Simulation summary

Calculations on the Hf$_3$Si(110) surface (space group #82) (7.6 Å thick) with rVV10 yield a WF of 3.72 eV.
With DFT-PBEsol, we obtain for Ta$_8$Co (space group #139) a bulk modulus K of 213 GPa.
With DFT-PBEsol, we obtain for RbAlPH (space group #186) an average volume per atom of 21.3 Å^3/atom.
Calculations on a K$_\text{Ba}^{0}$ center in KBa$_2$O$_6$I (space group #148) (30-atom supercell) with DFT-PBEsol yield a net μ$_{spin}$ per cell of 0.939 μ_B and a highest spin moment of any atom of 0.105 μ_B.
Calculations on Ti$_4$BiN$_2$S (space group #187) with DFT (r2SCAN) yield an a-axis lattice constant of 3.248 Å and a c of 12.04 Å.
With DFT (LDA), we obtain for an ultrathin sheet of HfZrVS$_6$ (space group #146) (2 ML) a total magnetic moment per atom of 0.11 μB/atom.
With HISS, we obtain for an ultrathin sheet of Pd$_2$Te$_2$SeS (space group #156) (number of layers: 1) a computed band gap of 0.00 eV.
With hybrid DFT (HSE06), we obtain for the Zr$_2$Ru$_3$PdSi$_3$(010) surface (space group #38) (16.3 Å thick) a WF of 3.73 eV.